We ran PBEsol on HSE06 geometries on interstitial Pt in β-Si3N4 (P63/m) (charge -1, spin 1/2, about C3h symmetry, nucleus: Pt with 9 N at 2.55 to 2.93 Å and 3 Si at 2.58 Å, part of the defect and with the most spin) (remark: transition-metal guests' couplings missed their lab check; this charge is never the stable one; much of the isotropic part may be the PAW potential's error; the orbital term is left out, and may be large) and found that its isotropic hyperfine interaction a_iso with platinum-195 is 24732 MHz.